DFT results

- SrRu2O6 in P-31m, (10-11) surface, 6.8 Å film: HSEsol ionization potential (IP) 5.28 eV
- Ba4GeBr4 in C2/m, neutral Ge-on-Br antisite (5-fold site), 27-atom cell: HSE06 (remark: doubtful: the moment doesn't fit the electron count, so bands are partly filled on this k-mesh) theoretical energy separation between the highest filled and lowest empty states 0.000 eV, total magnetic moment per cell 2 Bohr magnetons, maximum local spin moment 0.996 Bohr magnetons
- Ca2Cu3Ge in P63/mmc, neutral Cu vacancy, 36-atom cell: r2SCAN density of states within about 0.4 eV of the Fermi energy 0.380 states/eV per atom
- V4WIr5 in P4/mmm, (110) surface, 3.9 Å film: PBEsol (remark: doubtful) density of states within about 0.2 eV of the Fermi energy 1.270 states/eV per atom
- Ru$_{4}$BeSn$_{7}$ in Imma, far configuration: HSE06 density of states within about 0.4 eV of the Fermi energy 0.458 states/eV per atom
- ordered Sc$_{0.125}$In$_{0.5}$Ga$_{0.375}$N in Cm: AK13 theoretical maximum gap around the Fermi energy 1.461 eV, theoretical energy separation between the highest filled and lowest empty states 1.461 eV
- Sr2CuOsO6 in I4/m: HISS magnetization M 0.30 μB/atom
- Hf2ZrTiSi8 in C222, neutral Zr-on-Hf antisite, 24-atom cell: PBEsol density of states within about 0.4 eV of the Fermi energy 0.345 states/eV per atom
- U$_{3}$FePt$_{2}$Ga$_{3}$ in P$\bar{6}$: PET-OMat-S (machine-learned potential) cell volume per atom 18.4 A^3/atom
- indium monosulfide (InS), germanium atom occupying an indium lattice site ($\mathrm{Ge_{In}}$) in a sheet, 1/18 substitution: HSE12s ionization potential (IP) 4.68 eV
- In$_{2}$TiF$_{6}$ in C2/m, (0 1 0) surface, slab thickness = 7.5 Å: PBEsol surface energy σ 0.11 J/m²
- IrRhCuSi in F$\bar{4}$3m, palladium atom occupying a copper lattice site ($\mathrm{Pd_{Cu}}$), 1/8 substitution: r2SCAN a 5.884 Å, average distance from the dopant site to its 8 nearest neighbors 2.612 Å, change in average atomic volume 1.225 %